Task: estimate the DFT (LDA) result for Zr₂Mn₂AgLiS₈ (Imm2, orthorhombic) (remark: not the ground state; doubtful: it includes the strain energy of another functional's geometry).
Answer: mixing enthalpy with respect to Imma LiMnZrS₄ and Imma AgMnZrS₄ -0.166 meV per atom